Computed values

With r2SCAN+rVV10, we obtain for TlUH2Br8 in P-1 (remark: has imaginary modes) a frequency of the most unstable phonon mode of -12 cm-1, a maximum phonon frequency of 2348 cm-1 and a highest long-wavelength LO phonon frequency ω_LO of 2348 cm-1.

With r2SCAN meta-GGA, we obtain for O6 Rh2 W1 in P42/mnm (remark: has imaginary modes) a frequency of the most unstable phonon mode of -74 cm-1.

With r2SCAN meta-GGA, we obtain for CaHfGeO5 in C2/c (remark: has imaginary modes) a frequency of the most unstable phonon mode of -38 cm-1 and a maximum phonon frequency of 877 cm-1.

Calculations on Fe1 Ga2 O6 V1 in C2/c with r2SCAN+U (remark: has imaginary modes) yield a frequency of the most unstable phonon mode of -159 cm-1, a maximum phonon frequency of 810 cm-1 and a highest long-wavelength LO phonon frequency ω_LO of 810 cm-1.

With r2SCAN meta-GGA, we obtain for P2SeO7 in Pa-3 (remark: has imaginary modes) a frequency of the most unstable phonon mode of -153 cm-1 and a maximum phonon frequency of 1234 cm-1.

Calculations on Cl8 K3 Pb2 in P-1 with r2SCAN+rVV10 (remark: has imaginary modes) yield a frequency of the most unstable phonon mode of -18 cm-1.

With r2SCAN meta-GGA, we obtain for I1 K1 O6 Sr2 in P21/c (remark: has imaginary modes) a frequency of the most unstable phonon mode of -63 cm-1, a maximum phonon frequency of 728 cm-1 and a highest long-wavelength LO phonon frequency ω_LO of 728 cm-1.

With r2SCAN meta-GGA, we obtain for Cu1 F3 Na1 in P21/c (remark: has imaginary modes) a frequency of the most unstable phonon mode of -18 cm-1, a maximum phonon frequency of 572 cm-1 and a highest long-wavelength LO phonon frequency ω_LO of 572 cm-1.

With r2SCAN meta-GGA, we obtain for Ca1 Cu4 O8 Sr3 in Pmmm (remark: has imaginary modes) a frequency of the most unstable phonon mode of -77 cm-1.

Calculations on Bi1 Mg1 O3 in P21/c with r2SCAN meta-GGA (remark: has imaginary modes) yield a frequency of the most unstable phonon mode of -73 cm-1, a maximum phonon frequency of 658 cm-1 and a highest long-wavelength LO phonon frequency ω_LO of 641 cm-1.

Calculations on Ca1 Cs2 O12 Pu3 in P-1 with r2SCAN meta-GGA (remark: has imaginary modes) yield a frequency of the most unstable phonon mode of -52 cm-1, a maximum phonon frequency of 845 cm-1 and a highest long-wavelength LO phonon frequency ω_LO of 796 cm-1.

Calculations on Ca3 Nb1 O6 in P21/c with r2SCAN meta-GGA (remark: has imaginary modes) yield a frequency of the most unstable phonon mode of -286 cm-1.